According to DFT (r2SCAN), Ni at the Σ7 symmetric tilt grain boundary with [0001] tilt axis and (213̄0) boundary plane in hcp Ru (one solute atom per 0.61 nm²) (remark: not checked against measurements; the host has moments that may be an artifact) has a FS segregation energy with the solute in its most stable site on either fracture surface, substitutional site in bulk Ru as zero (negative = bound) of -0.84 eV.
According to r²SCAN + Boltzmann transport with a constant relaxation time, PbZn₅La₂ (Cmcm) (r2SCAN structure, axes a < c < b) (remark: this method missed its lab check on Hall coefficients for a constant mean free path; a component's sign depends on the scattering that is assumed; so anisotropic that a polycrystal's value can lie far from the mean) has a low-field Hall coefficient R0 for H ∥ a at T = 295 K of -9.03 ×10⁻¹⁰ m³/C, an ordinary Hall coefficient for B ∥ b and ωcτ ≪ 1 at 295 K (RH < 0 for electrons) of 0.077 ×10⁻¹⁰ m³/C, an ordinary Hall resistivity per unit field ρH/B at 295 K for weak B along c (negative for electron-like conduction) of 6.25 ×10⁻¹⁰ m³/C and a low-field ordinary Hall constant at 295 K, averaged over field directions (positive if hole-like) of -0.901 ×10⁻¹⁰ m³/C.